We ran r2SCAN on niobium dioxide fluoride (NbO2F) [P212121, no. 19] and found that its formation energy is -3.05 eV/atom. We ran r2SCAN on YPd2Al2 [I4/mmm, no. 139] and found that its formation energy is -0.87 eV/atom. When PaOsPO [P4/nmm, no. 129] is calculated with r2SCAN, the formation energy is -2.01 eV/atom. We ran r2SCAN on BaFe2Ga3 [Cmcm] and found that its formation energy is -0.26 eV/atom.